clean Ru(0001), reaction [C3H7O]* + HfCl4 → Cl* + [C3H7O]HfCl3* at a full inhibitor layer of isopropanol (bound by iPrOH → C3H7O* + ½ H2; 3.8 per nm²), less one molecule per cell,, 1.57 nm² supercell by optB88-vdW//r²SCAN+rVV10 (remark: not checked against measurements; the separated products may be too high) -> reaction energy (from the separated reactants to the separated products) -0.36 eV
a-Si<sub>3</sub>N<sub>4</sub> with 4.3 NH<sub>2</sub>/nm² and 4.3 NH/nm², reaction N-H* + SiHCl3 → N-SiHCl2* + HCl, 1.16 nm² supercell by rev-vdW-DF2//r²SCAN+rVV10 (remark: not checked against measurements; its edge-sharing tetrahedra may be unusually reactive; one patch of a glass that a learned potential made; the slab has a lower form) -> reaction energy (from the separated reactants to the separated products) -0.08 eV
elementary step CH<sub>3</sub>CH(CH<sub>3</sub>)NH* + * → CH<sub>3</sub>CH(CH<sub>3</sub>)N* + H* on θ-CuAl<sub>2</sub>(001) with Al termination by RPBE//rev-vdW-DF2 (remark: not checked against measurements) -> reaction energy (each species adsorbed separately) -0.12 eV
reaction AlH(CH3CH(CH3)O)* → Al(CH3CH(CH3)O)* + H* on Al-terminated Al3Ti(110) by rev-vdW-DF2 (remark: this method puts whole depositions too far uphill) -> reaction energy (each species adsorbed separately) 0.54 eV
hydroxylated (101) surface of α-cristobalite SiO<sub>2</sub>, 4.9 OH nm⁻², all single silanols, reaction O-Sn(NMe2)3* + O → O-Sn(NMe2)2(NMeCH2)* + OH (hydrogen abstraction by a radical; following O-H* + Sn(NMe2)4 → O-Sn(NMe2)3* + HNMe2; the grafted Sn is bonded to one O of the surface), 1.63 nm² surface cell by RPBE//r²SCAN+rVV10 (remark: not checked against measurements; other bonds change too) -> reaction energy (from the separated reactants to the separated products) -1.20 eV
*AlCl₄ → *AlCl₃ + *Cl on the Al/Ir-terminated IrAl(110) facet by rev-vdW-DF2 (remark: this method puts whole depositions too far uphill) -> reaction energy (each species adsorbed separately) -0.56 eV
hydroxylated monoclinic ZrO<sub>2</sub>(-111) facet bearing 4.5 bridging OH groups per square nanometer, reaction O-[C3H9Si]* + Zr(NMe2)4 → O-Zr(NMe2)3* + [C3H9Si]NMe2 (Zr(NMe2)4 = tetrakis(dimethylamido)zirconium) at a full inhibitor layer of (dimethylamino)trimethylsilane (bound by SiMe3(NMe2) + H* → SiC3H9* + C2H7N; 3.0 per nm²), less one molecule per cell,, 1.33 nm² supercell by rev-vdW-DF2//r²SCAN+rVV10 (remark: not checked against measurements) -> reaction energy (from the separated reactants to the adsorbed products) 0.10 eV, reaction energy (from the separated reactants to the separated products) -0.29 eV
decomposition of an adsorbed C6 chain to adsorbed CCCC and adsorbed C2 on the (110) surface of molybdenum, chain-C6: a chain of bare carbon atoms by RPBE//rev-vdW-DF2 (remark: not checked against measurements) -> reaction energy (each species adsorbed separately) -0.91 eV
CH<sub>3</sub>CO* → CH<sub>3</sub>C* + O* on Al/Co-terminated CoAl(110) by optB88-vdW//rev-vdW-DF2 (remark: not checked against measurements) -> reaction energy (each species adsorbed separately) -0.83 eV
reaction Ir(MeCp)(chd)* + O* → Ir(chd)* + cyclo[C(CH3)(O)CHCHCHCH]* on Ir(111), chd: 1,3-cyclohexadiene by rev-vdW-DF2 (remark: this method puts whole depositions too far uphill) -> reaction energy (each species adsorbed separately) -2.54 eV
reaction Al(N(CH3)2)3* + Ni(tmeda)Cl2* → Al(N(CH3)2)3Cl* + Ni(tmeda)Cl* on Al/Ni-terminated NiAl(110), tmeda: tetramethylethylenediamine by RPBE//rev-vdW-DF2 (remark: this method puts whole depositions too far uphill) -> reaction energy (each species adsorbed separately) -0.24 eV
non-crystalline Al<sub>2</sub>O<sub>3</sub> with 7.2 surface OH groups per square nanometer, reaction O-H* + MoOCl4 → O-MoOCl3* + HCl at a full inhibitor layer of ethanol (bound by EtOH + OH* → C2H5O* + H2O; 5.4 per nm²), 1.11 nm² supercell by rev-vdW-DF2//r²SCAN+rVV10 (remark: not checked against measurements; one patch of a glass that a learned potential made; the slab has a lower form) -> reaction energy (from the separated reactants to the adsorbed products) -0.49 eV
bare TiN(100), reaction Ru(tmm)(CO)3 → Ru(tmm)(CO)2* + CO* (Ru(tmm)(CO)3 = tricarbonyl(trimethylenemethane)ruthenium) at a full inhibitor layer of trimethoxy(propyl)silane (bound by Si(nPr)(OMe)3 → SiC5H13O2* + CH3O*; 1.7 per nm²), 1.78 nm² cell by optB88-vdW//r²SCAN+rVV10 (remark: not checked against measurements) -> reaction energy (from the separated reactants to the adsorbed products) 0.05 eV
surface reaction SiH<sub>2</sub>F<sub>2</sub>* → SiH<sub>2</sub>F* + F* on the Ni-terminated δ-Ni<sub>2</sub>Si(100) surface (axes b < a < c) by rev-vdW-DF2 (remark: not checked against measurements) -> reaction energy (each species adsorbed separately) 0.42 eV
reaction Rh(cod)* → Rh(cyclo[CH2CH2CHCHCH2CHCHCH])* + H* on Rh(111), cod: 1,5-cyclooctadiene by optB88-vdW//rev-vdW-DF2 (remark: this method puts whole depositions too far uphill) -> reaction energy (each species adsorbed separately) 0.18 eV
the reaction CH2OH* → CHOH* + H* on Si/Ti-terminated Ti5Si3(0001) by r²SCAN+rVV10//rev-vdW-DF2 (remark: not checked against measurements; run without spin, with rev-vdW-DF2's change with spin added; the program warned about an electronic state) -> reaction energy (each species adsorbed separately) -0.76 eV